{"compound": "In₂Ga₂P₂BiSb", "space_group": "P3m1, trigonal", "system": "1/1 SL", "method": "LDA", "formation energy per atom [eV per atom]": 0.0}
{"compound": "Sn₂Ge₂Se₂TeS", "space_group": "Pm, monoclinic", "system": "1/1 SL", "method": "r2SCAN+rVV10", "CBM effective mass [mₑ]": 0.25}
{"compound": "HfCoNi", "space_group": "Imma", "system": "1 + 1 superlattice", "method": "PBEsol", "total magnetic moment per atom [Bohr magnetons per atom]": 0.1}
{"compound": "GeSb₂Se₄", "system": "isolated sheet", "method": "rev-vdW-DF2", "lattice parameter along the a axis [angstrom]": 3.990, "⟨d_NN⟩ [angstrom]": 2.785, "thickness d from the bottommost to the topmost atom [angstrom]": 10.53}
{"compound": "Mg₆SSe₅", "space_group": "Cm, monoclinic", "method": "r2SCAN", "D_calc [g cm⁻³]": 3.102, "⟨d_NN⟩ [angstrom]": 2.531, "lattice parameter along the a axis [angstrom]": 21.74, "unit-cell parameter b [angstrom]": 4.182, "cell parameter along the c axis [angstrom]": 6.743, "lattice parameter β (conventional cell) [°]": 90.02}
{"compound": "Ni2GeSi", "space_group": "Pmn21", "method": "PET-OMat-S (machine-learned potential)", "formation energy per atom [eV per atom]": -0.4}
{"compound": "Li2Cu2TiS4", "space_group": "Cm", "system": "2 + 2 superlattice", "method": "PBE", "formation energy per atom [eV per atom]": -1.0}
{"compound": "ε-Ti2N", "space_group": "P42/mnm", "method": "PBE", "mean density of states in a window of roughly ±0.4 eV centred on E_F [states/eV per atom]": 0.522}
{"compound": "Cs₂Pb₂Br₃Cl₃", "space_group": "R-3m, rhombohedral", "system": "1/1 SL", "method": "PET-OMat-S (machine-learned potential)", "G_VRH [GPa]": 8.41, "E_VRH [GPa]": 22.12}
{"compound": "WMoS₄", "space_group": "P-6m2, hexagonal", "method": "PBE", "remark": "doubtful: it includes the strain energy of another functional's geometry", "formation energy per atom [eV per atom]": -0.8}
{"compound": "Hf₃Ta₃Ti₂", "space_group": "Pmmm, orthorhombic", "system": "1/1 SL", "method": "PBE", "formation energy per atom [eV per atom]": 0.2}
{"compound": "HfTiSi2C4", "space_group": "P3m1", "system": "1 + 1 superlattice", "method": "PBEsol", "formation energy per atom [eV per atom]": 0.0}